{"formula": "Au3Ga", "sg": "#140", "xc": "DFT (r2SCAN)", "DOS at EF with SOC [per eV per atom]": 0.30}
{"formula": "RuRhGaSn", "sg": "#216", "xc": "DFT (r2SCAN)", "intensity reflection coefficient at 450 nm [%]": 40, "intensity reflection coefficient at 550 nm [%]": 56, "intensity reflection coefficient at 633 nm [%]": 50, "intensity reflection coefficient at 650 nm [%]": 49}
{"formula": "LaPd2SnSb", "sg": "P4/nmm", "case": "121Sb Mössbauer spectrum", "xc": "DFT (r2SCAN)", "Sb isomer shift δ (vs. InSb) [mm/s]": -0.32, "Sb quadrupole coupling constant [mm/s]": 8.27, "main component Vzz of the EFG tensor at Sb [×10²¹ V/m²]": -18.9, "(Vxx − Vyy)/Vzz at the Sb site": 0.00}
{"formula": "Cu3Co(OH)6Cl2", "sg": "#12", "xc": "r²SCAN+U", "net magnetic moment μ [Bohr magnetons per atom]": 0.00}
{"formula": "Rh2IrO6", "sg": "#58", "xc": "DFT (r2SCAN)", "lightness (L*)": 59, "CIELAB red-green coordinate a*": 1, "colour coordinate b*": -3, "chroma C*": 4}
{"formula": "Y2Pt3ZnSn4", "sg": "#115", "xc": "DFT (r2SCAN)", "imaginary part of the interband dielectric function at 3 eV": 14, "imaginary part of the interband dielectric function at 5 eV": 7.3}
{"formula": "RbNpNbO6", "sg": "#74", "xc": "r²SCAN shifted to the HSE06 gap", "absorption threshold for vertical transitions at α = 1 μm⁻¹ [eV]": 3.80, "calculated onset energy in excess of the band gap Eg [eV]": 0.57, "absorption threshold for vertical transitions at α = 10 μm⁻¹ [eV]": 4.06, "absorption coefficient at 589 nm from direct transitions [per μm]": 0.00, "ideal solar conversion efficiency of a 0.5 micron thick PV cell without phonon-assisted absorption [%]": 0.4}
{"formula": "C16H8Cl2N2O2S2", "sg": "#2", "xc": "r²SCAN+rVV10", "elastic modulus c11 [GPa]": 20.6, "elastic modulus c12 [GPa]": 12.3, "elastic modulus c13 [GPa]": 15.8, "elastic modulus c22 [GPa]": 62.8, "elastic modulus c23 [GPa]": 11.4, "elastic modulus c33 [GPa]": 22.5}
{"formula": "Ti4Zn5Ga2", "sg": "#10", "xc": "DFT (r2SCAN)", "Ga 4p orbital occupancy per atom": 2.7, "mean energy of the filled gallium 4p states measured from the Fermi level [eV]": -3.59}
{"formula": "Ta2MnFe3", "sg": "#194", "xc": "DFT (r2SCAN)", "Ta 5d PDOS at EF (states/eV/Ta atom)": 0.76, "Mn 3d PDOS at EF (states/eV/Mn atom)": 0.77, "Fe 3d PDOS at EF (states/eV/Fe atom)": 0.57}
{"formula": "Y6Bi2SbSe3", "sg": "#12", "xc": "r²SCAN+rVV10", "plasma energy ħω_p [eV]": 3.71, "root mean square (RMS) electron velocity on the Fermi surface [×10⁵ m/s]": 5.94, "interconnect figure of merit ρλ [×10⁻¹⁶ Ω m²]": 22.3, "ħω_p,min [eV]": 3.46, "maximum plasma frequency [eV]": 3.97, "best-axis ρλ [×10⁻¹⁶ Ω m²]": 20.2}
{"formula": "Ba2PdPtZn6", "sg": "#225", "xc": "DFT (r2SCAN)", "bare conduction-electron plasma energy Ep [eV]": 2.88, "first (lowest) plasmon energy [eV]": 1.18, "width of the transparent window on the high-energy side of the plasmon [eV]": 0.00, "fraction of incident sunlight absorbed by an opaque specimen [%]": 55, "daylight transmission at 10 nm thickness [%]": 28, "average interband ε₂ between 800 and 2500 nm": 12}